Computed values

Cs₆Sb₂Se₇ (space group P-1, No. 2)
functional: DD-RSH-CAM
theoretical E_g (DD-RSH-CAM): 3.02 eV

BaAs₂N₄ (space group I422, No. 97)
functional: DD-RSH-CAM
theoretical E_g (DD-RSH-CAM): 5.05 eV